Calculated properties

DFT (r2SCAN) gives Zn2As2O7 (C2/m) a harmonic average of the effective mass of holes over crystal directions of 1.811 m0.
DFT (r2SCAN) predicts that ZrTiVN3 (P3m1) (+1.6% uniaxial strain along [1-100]) has a density of electronic states g(E) within roughly 0.2 eV on either side of the Fermi level of 0.512 states/eV per atom, an E_strain of 2.863 meV atom⁻¹ and a uniaxial stress (tension positive) of 5.742 GPa.
DFT-LDA gives CrWSi4 (Cmmm) (-0.8% (001) biaxial strain) (remark: doubtful) an E_strain of 2.981 meV atom⁻¹.
DFT-LDA gives GeSi3 (P-4m2) a modulus of rigidity (Hill average) of 60.80 GPa, an E_VRH of 149.0 GPa, a single-crystal elastic constant C11 of 179.7 GPa, a single-crystal elastic constant C12 of 32.18 GPa and a single-crystal elastic constant C13 of 59.94 GPa.
DFT (PBEsol) predicts that TlNa3F6 (Fm-3m) has a conduction-band effective mass of 0.62 m0.
DFT (PBE) gives ZrAl2PbO6 (R32) a harmonic average of the effective mass of holes over crystal directions of 1.273 m0.
DFT (PBEsol) predicts that AlInHgTe4 (I-4) (uniaxial strain ∥ [110]: +1.2%) has a V/N of 32.9 Å3/atom.
MACE-MPA-0 (machine-learned potential) predicts that Ag2CaO2 (I41/amd) (remark: without LO-TO splitting) has a highest-frequency Γ mode without LO–TO splitting of 544 1/cm.